First-principles data

Ba2ScPt4Ga3 [P-4m2] by r²SCAN → density of states at the Fermi level with spin-orbit coupling 0.60 per eV per atom
Cs2TaAt6 [I4/mmm] by r2SCAN+rVV10 → unsigned on-site spin magnetic moment (Ta, w/ SOC) 0.69 μB
HfZr3N [Cm] by r²SCAN → Hf 5d partial density of states at the Fermi level per eV per Hf atom 0.49, Zr 4d partial density of states at the Fermi level per eV per Zr atom 0.43, N 2p partial density of states at the Fermi level per eV per N atom 0.044
Li2USnSe4 [P2/m] by r²SCAN → hole effective mass m_h* normal to the (001) plane 0.44 m₀, m_h* along b 0.80 m₀, m_h* along a 2.7 m₀
Y2Mg7 [Cmcm] by r²SCAN → real dielectric function ε_1(633 nm) -13, imaginary permittivity ε″ at 633 nm 16
Co2VGa [P4/mmm] by r²SCAN → mean combined spin moment of each Co atom and the polarization it induces 1.08 μB
CsNa2SbS4 [I-42m] by r2SCAN+rVV10 → energy separation ΔE to the next valence band 0.00 eV
PtZn2Al [Pmmn] by r²SCAN → number of 5d electrons per platinum atom in filled states 9.2, mean energy of the filled platinum 5d states measured from the Fermi level -4.22 eV, number of 3d electrons per zinc atom in filled states 10, mean energy of the filled zinc 3d states measured from the Fermi level -8.08 eV, number of 3p electrons per aluminum atom in filled states 2.9, mean energy of the filled aluminum 3p states measured from the Fermi level -4.66 eV